DFT results

β-Si$_3$N$_4$, Er substitutional on Si
functional: DD-RSH-CAM
remark: this charge state isn't settled
nearest-neighbour Er–N distance, charge state +2: 2.20 Å
off-center distance of the Er dopant, charge state +2: 2.24 Å
nearest-neighbour Er–N distance, charge state +1: 2.19 Å
off-center distance of the Er dopant, charge state +1: 2.09 Å
nearest-neighbour Er–N distance, charge state 0: 2.18 Å
off-center distance of the Er dopant, charge state 0: 2.08 Å

h-BN (space group P6$_3$/mmc, #194), Er substitutional on B
functional: DD-RSH-CAM
nearest-neighbour Er–N distance, charge state +2: 2.17 Å
off-center distance of the Er dopant, charge state +2: 1.38 Å
nearest-neighbour Er–N distance, charge state +1: 2.07 Å
off-center distance of the Er dopant, charge state +1: 1.22 Å
nearest-neighbour Er–N distance, charge state 0: 2.06 Å
off-center distance of the Er dopant, charge state 0: 1.06 Å